With DFT-r2SCAN, we obtain for FeWCeB6 (No. 44) (no spin) a shear modulus G of 188 GPa and an E-modulus of 452 GPa.
Calculations on VTiGeC (No. 186) with DFT-r2SCAN yield a shear modulus G of 111 GPa and an E-modulus of 276 GPa.
Calculations on Mo2CH (No. 166) with DFT-r2SCAN yield a shear modulus G of 168 GPa and an E-modulus of 426 GPa.
With DFT-r2SCAN, we obtain for OsU (No. 51) a shear modulus G of 72 GPa and an E-modulus of 195 GPa.
Calculations on CoFe3Si4 (No. 146) with DFT-r2SCAN yield a shear modulus G of 121.1 GPa and an E-modulus of 308 GPa.
With DFT-PBE, we obtain for Co4HoB4 (No. 137) a shear modulus G of 105.8 GPa and an E-modulus of 276 GPa.
Calculations on ScPdAs (P-62m) with DFT-r2SCAN yield a shear modulus G of 55.5 GPa and an E-modulus of 146 GPa.
With r2SCAN+rVV10, we obtain for 2H-LaBr2 a shear modulus G of 11 GPa and an E-modulus of 29 GPa.
With DFT-r2SCAN, we obtain for RuCaSi (No. 129) a shear modulus G of 48 GPa and an E-modulus of 119 GPa.
With DFT-PBE, we obtain for Rh2ErSi (No. 63) (no spin) a shear modulus G of 47 GPa and an E-modulus of 129 GPa.
With DFT-r2SCAN, we obtain for ReMoB (No. 69) a shear modulus G of 173 GPa and an E-modulus of 447 GPa.
With DFT-r2SCAN, we obtain for Al5Lu4Eu2 (No. 139) a shear modulus G of 32 GPa and an E-modulus of 78 GPa.